| crystal | symmetry | functional | net spin moment [Bohr magnetons per atom] |
|---|---|---|---|
| CuGa4 | I4/mmm | vdW-DF-cx | 0.00 |
| rhombohedral LuMgAuS3 (lutetium magnesium gold sulfide) | R3m | HSEsol | 0.00 |
| tetragonal SnBi8Se (tin bismuth selenide) | I4 | r²SCAN+rVV10 | 0.00 |
| tetragonal Al12W5N13 (aluminum tungsten nitride) | I-4m2 | r2SCAN meta-GGA | 0.00 |
| hexagonal Ti2NbC2N | P6_3/mmc | GGA-PBEsol | 0.00 |
| KLuMo2O8 | Pbcn | r2SCAN meta-GGA | 0.00 |
| hexagonal Mg2RhAs (magnesium rhodium arsenide) | P6_3/mmc | r2SCAN meta-GGA | 0.00 |
| trigonal ZnGa4Se5 (zinc gallium selenide) | P-3m1 | HSE06+D3 | 0.00 |